Computed values

[ωB97M-V//r2SCAN+rVV10] OH-terminated amorphous HfO2 (6.7 OH nm⁻²), reaction O-H* + AsH3 → O-AsH2* + H2, cell footprint 1.19 nm² (remark: r2SCAN+rVV10 missed its lab check on barriers; a lower path may exist; one patch of a glass that a learned potential made): activation barrier (from the adsorbed state) = 2.59 eV, transition-state energy (relative to the separated reactants) = 2.01 eV
[HSE06-D3(BJ)//r2SCAN+rVV10] clean Si0.75Ge0.25(001)-2×1, strained to the lattice of Si (−1.0%), reaction As (adatom) + Si (top layer) → As (top layer) + Si (adatom) (an adatom's exchange into the top layer), 2.36 nm² cell (remark: not checked against measurements; a bare dimer is flat rather than buckled in some state; one random arrangement of the alloy): activation barrier = 1.60 eV, reverse barrier = 1.31 eV
[ωB97M-V//r2SCAN+rVV10] OH-terminated amorphous Al2O3 (7.2 OH nm⁻²), reaction OH* + FC6H4NH2 → C6H5FN* + H2O, cell footprint 1.11 nm² (remark: r2SCAN+rVV10 missed its lab check on barriers; one patch of a glass that a learned potential made; the slab has a lower form): activation barrier (from the adsorbed state) = 1.70 eV, transition-state energy (relative to the separated reactants) = 0.16 eV
[rev-vdW-DF2//r2SCAN+rVV10] Si(110) surface with its remaining dangling bonds terminated by H, reaction CH3* + H* → CH4(g) (recombinative desorption) at two top atoms that surface each other across a trough (Si-CH3 and Si-H), cell cross-section 1.25 nm² parallel to the surface (remark: r2SCAN+rVV10 missed its lab check on barriers): activation barrier (from the start of the path) = 2.77 eV, reverse barrier (from the adsorbed products) = 0.88 eV
[RPBE//r2SCAN+rVV10] (111)-oriented germanium in which every top surface atom carries one H atom, etch step (*Ge)3GeH + HF(g) + NH3(g) → (*Ge)3GeF + H2(g) + NH3(g) (HF replacing H, with NH3 as the proton's relay), computational cell spanning 1.25 nm² in the surface plane (remark: r2SCAN+rVV10 missed its lab check on barriers): activation barrier (from the adsorbed state) = 1.32 eV, transition-state energy (relative to the separated reactants) = 1.00 eV, reverse barrier (from the adsorbed products) = 1.34 eV
[rev-vdW-DF2//r2SCAN+rVV10] a-Si3N4 (4.3 F nm⁻², 4.3 NH nm⁻²), etch step (*N)3SiF + HF(g) → (*N)2SiF2 + *NH (HF breaking the Si-N back bond), Si site, starting coordination 1 F (1.58 Å) + 3 N (1.73, 1.77, 1.80 Å), rupture of the 1.80 Å bond, lateral cell area 1.16 nm² (remark: r2SCAN+rVV10 missed its lab check on barriers; its edge-sharing tetrahedra may be unusually reactive; one patch of a glass that a learned potential made; one site of one small amorphous model; the surface is metastable, as it has a lower form): activation barrier (from the adsorbed state) = 0.97 eV, transition-state energy (relative to the separated reactants) = 0.50 eV, reverse barrier = 2.30 eV
[r2SCAN+rVV10] amorphous hydrogenated silicon with 10 at.% hydrogen content (simulated as H12Si108), reaction Si-Si + H2 → Si-H + H-Si of one molecule with one Si-Si bond, for the bond with the lowest-energy transition state found (remark: barely checked against measurements; a learned potential made the glass; probably about 0.2 eV too low, to judge by coupled cluster on molecules): activation barrier (from the molecule's lowest state beside the bond) = 0.64 eV
[r2SCAN+rVV10] Si(001)-(2×1)-Cl surface, reaction SiCl2(g) + Cl* → SiCl3* (insertion in a surface bond) at a surface Ge atom next to Si, cell cross-section 2.36 nm² parallel to the surface (remark: not checked against measurements): activation barrier (from the adsorbed state) = 0.20 eV, transition-state energy (relative to the separated reactants) = -0.12 eV, reverse barrier = 1.93 eV, overall barrier (largest rise from any state to a later one) = 0.20 eV
[RPBE//r2SCAN+rVV10] α-cristobalite SiO2(101) with 4.9 Q3 silanols (single Si-OH) per nm², reaction Hf-O-H* + ZnEt2 → Hf-O-ZnEt* + C2H6 (next cycle's ligand exchange; following O-H* + HfCl4 → O-HfCl3* + HCl and then O-HfCl3* + H2O → O-HfCl2(OH)* + HCl and then O-HfCl2(OH)* + H2O → O-HfCl(OH)2* + HCl and then O-HfCl(OH)2* + H2O → O-Hf(OH)3* + HCl; the grafted Hf is bonded to one O and one OH of the surface), cell cross-section 1.63 nm² parallel to the surface (remark: r2SCAN+rVV10 missed its lab check on barriers): activation barrier (from the adsorbed state) = 0.49 eV, transition-state energy (relative to the separated reactants) = 1.02 eV, reverse barrier (from the adsorbed products) = 1.69 eV, overall barrier (largest rise from any state to a later one, desorption included) = 1.02 eV
[HSE06-D3(BJ)//r2SCAN+rVV10] amorphous Si2N2O with 1.7 NH2, 3.4 OH and 3.4 NH per nm², etch step (*NH)2(*O)Si(OH) + HF(g) → (*NH)(*O)SiF(OH) + *NH2 (HF breaking the Si-N back bond), at the Si that starts bonded to O at 1.62, O at 1.66, N at 1.70 and N at 1.73 Å, whose 1.73 Å bond breaks, 1.18 nm² cell (remark: r2SCAN+rVV10 missed its lab check on barriers; a higher saddle may lie on the way; its edge-sharing tetrahedra may be unusually reactive; one patch of a glass that a learned potential made; one site of one small amorphous model; the surface is metastable, as it has a lower form): activation barrier (from the adsorbed state) = 1.08 eV, transition-state energy (relative to the separated reactants) = 0.26 eV, reverse barrier = 1.15 eV
[HSE06-D3(BJ)//r2SCAN+rVV10] biaxially strained (−1.5%) clean Si(001)-(2×1), reaction Sn (second layer) + Si (top layer) → Sn (top layer) + Si (second layer) (direct exchange between the top two layers; the two bonded atoms swap places directly, with no adatom or vacancy to help), cell cross-section 2.29 nm² parallel to the surface (remark: not checked against measurements; a bare dimer is flat rather than buckled in some state; a spin crossing wasn't calculated; a structure isn't fully relaxed; its electronic state is in doubt): activation barrier = 0.99 eV, reverse barrier (from an intermediate) = 1.42 eV, overall barrier (largest rise from any state to a later one) = 1.04 eV
[ωB97M-V//r2SCAN+rVV10] OH-terminated amorphous TiO2 (4.1 OH nm⁻²), reaction C4H9S* + H2O → BuSH + OH* at a full inhibitor layer of butanethiol (bound by BuSH + OH* → C4H9S* + H2O; 2.7 per nm²), cell footprint 1.46 nm² (remark: r2SCAN+rVV10 missed its lab check on layers' densities and losses; one patch of a glass that a learned potential made): activation barrier (from the adsorbed state) = 0.75 eV, transition-state energy (relative to the separated reactants) = -0.08 eV, reaction energy (from the separated reactants to the adsorbed products) = -0.82 eV, reaction energy (from the separated reactants to the separated products) = 0.17 eV, desorption energy of the gaseous product = 1.00 eV
[r2SCAN+rVV10] hydroxylated wurtzite ZnO(0001) with 5.6×10¹⁴ cm⁻² bridging OH groups, reaction O-H* + In(NMe2)3 → O-In(NMe2)2* + HNMe2 (first ligand exchange), cell cross-section 1.08 nm² parallel to the surface (remark: this method missed its lab check on barriers; the polar slab has an unscreened field): activation barrier (from the adsorbed state) = 0.59 eV, transition-state energy (relative to the separated reactants) = -2.65 eV, reverse barrier (from the adsorbed products) = 0.41 eV, overall barrier (largest rise from any state to a later one, desorption included) = 0.83 eV
[RPBE//r2SCAN+rVV10] clean (111) surface of copper, reaction PhNMe2 → C8H10N* + H* (by C-H scission; PhNMe2 = N,N-dimethylaniline), cell footprint 0.88 nm² (remark: r2SCAN+rVV10 missed its lab check on barriers): activation barrier (from the adsorbed state) = 1.03 eV, transition-state energy (relative to the separated reactants) = 1.83 eV
[r2SCAN+rVV10] Si0.75Ge0.25(001)-(2×1) at the Si in-plane lattice parameter (ε = −1.0%), otherwise clean, reaction Cl* + H* → HCl(g) (recombinative desorption) at the two atoms of one dimer (Ge-Cl and Ge-H), cell cross-section 2.36 nm² parallel to the surface (remark: this method missed its lab check on barriers; one random arrangement of the alloy): activation barrier = 1.65 eV, reverse barrier (from the adsorbed products) = 0.05 eV, overall barrier (largest rise from any state to a later one, desorption included) = 1.94 eV
[ωB97M-V//r2SCAN+rVV10] pristine amorphous InGaZnO4 surface, etch step CHF3(g) → CHF2 (on 1 O) + F (on 1 Ga) (CHF3 breaking its C-F bond), simulation cell with a 1.16 nm² cross-section parallel to the surface (remark: not checked against measurements; a lower path may exist; one patch of a glass that a learned potential made): activation barrier (from the adsorbed state) = 2.15 eV, transition-state energy (relative to the separated reactants) = 1.41 eV, reverse barrier = 3.38 eV
[optB88-vdW//r2SCAN+rVV10] TiN (100), bare, reaction PhNMe2 → C8H10N* + H* (by C-H scission, on the surface's metal atoms; PhNMe2 = N,N-dimethylaniline), cell footprint 1.16 nm² (remark: r2SCAN+rVV10 missed its lab check on barriers): activation barrier (from the adsorbed state) = 1.69 eV, transition-state energy (relative to the separated reactants) = 0.28 eV
[HSE06-D3(BJ)//r2SCAN+rVV10] amorphous Ta2O5 with a surface OH concentration of 4.7 per nm², reaction O-H* + Ti(OiPr)4 → O-Ti(OiPr)3* + iPrOH (first ligand exchange), cell cross-section 1.27 nm² parallel to the surface (remark: r2SCAN+rVV10 missed its lab check on barriers; one patch of a glass that a learned potential made): activation barrier (from the adsorbed state) = 0.71 eV, transition-state energy (relative to the separated reactants) = -1.65 eV, reverse barrier (from the adsorbed products) = 0.47 eV, overall barrier (largest rise from any state to a later one, desorption included) = 1.15 eV
[optB88-vdW//r2SCAN+rVV10] AlN(0001) with three NH2 and one NH3 per four surface Al atoms, reaction NH2* + EtOH → OEt* + NH3 (EtOH = ethanol), cell footprint 1.00 nm² (remark: r2SCAN+rVV10 missed its lab check on barriers; an unconfirmed saddle; the polar slab has an unscreened field): activation barrier (from the adsorbed state) = 2.90 eV, transition-state energy (relative to the separated reactants) = 2.39 eV
[r2SCAN+rVV10] Ru(0001) with 1.0 Cl per nm² on its terrace, etch step *RuCl + *Cl → RuCl2(g) (the Ru is an adatom, and takes Cl from the terrace), 1.01 nm² cell (remark: not checked against measurements; a higher saddle may lie on the way): activation barrier = 0.56 eV, reverse barrier (from the adsorbed products) = 0.39 eV
[rev-vdW-DF2//r2SCAN+rVV10] clean (110) surface of molybdenum, reaction C5H7N2* + H2 → IMe + H* at a full inhibitor layer of 1,3-dimethylimidazol-2-ylidene (bound by IMe → C5H7N2* + ½ H2; 2.6 per nm²), cell footprint 1.54 nm² (remark: r2SCAN+rVV10 missed its lab check on layers' densities and losses; a lower path may exist; the saddle may be that of another motion): activation barrier (from the adsorbed state) = 0.76 eV, transition-state energy (relative to the separated reactants) = 0.67 eV, largest barrier from a minimum on the path itself = 1.40 eV
[r2SCAN+rVV10] wz-CoO(0001) with 5.7 bridging OH nm⁻², as a model of the native oxide on cobalt, reaction RuCp2 → Ru(C5H5)* + C5H5* (RuCp2 = bis(cyclopentadienyl)ruthenium), cell footprint 1.40 nm² (remark: this method missed its lab check on barriers; a lower path may exist; the saddle covers only part of the step): activation barrier (from the adsorbed state) = 2.26 eV, transition-state energy (relative to the separated reactants) = 1.49 eV
[RPBE//r2SCAN+rVV10] clean (110) surface of tungsten, reaction C7H5O* + H2O → benzaldehyde + OH* at a full inhibitor layer of benzaldehyde (bound by benzaldehyde → C7H5O* + ½ H2; 2.0 per nm²), cell footprint 1.48 nm² (remark: r2SCAN+rVV10 missed its lab check on layers' densities and losses; includes a rearrangement of the surface): activation barrier (from the adsorbed state) = 0.42 eV
[ωB97M-V//r2SCAN+rVV10] amorphous WO3 slab with a surface OH density of 4.1 per nm², modeling the native oxide on tungsten, reaction O-H* + MoOCl4 → O-MoCl4(OH)*, cell footprint 1.46 nm² (remark: r2SCAN+rVV10 missed its lab check on barriers; one patch of a glass that a learned potential made; other bonds change too; the saddle may be that of another motion): activation barrier (from the adsorbed state) = 1.27 eV, transition-state energy (relative to the separated reactants) = 0.24 eV